DFT (r2SCAN) predicts that YAg2 in No. 139 has a lattice constant a of 3.715 Å, a lattice constant c of 9.228 Å, a density of 7.945 g/cm³ and a mean distance to the nearest neighbour of 3.016 Å. Experimentally, YAg2 (I4/mmm) has a = 3.701, c = 9.201 Å (MoSi2 type).
hybrid DFT (HSE06) gives chalcopyrite silver gallium disulfide in No. 122 a theoretical smallest direct gap of 2.281 eV. In the lab, AgGaS2 (I-42d) shows a band gap of 2.7 eV.
r²SCAN+rVV10 predicts that La4Pt2Cu3Ag3 in No. 42 has a formation energy of -0.5 eV/atom.
PET-MAD-S 1.6 (machine-learned potential) gives Cu5In in No. 12 (remark: without LO-TO splitting) a highest zone-center phonon frequency of 233 cm-1.